At the DFT-HSE06 level, the aluminum-oxygen pair (Al_Si–O_N) in β-silicon nitride shows a binding energy (positive if they attract) (Al_Si(-1) + O_N(+1) → Al_Si–O_N(0)) of 1.34 eV.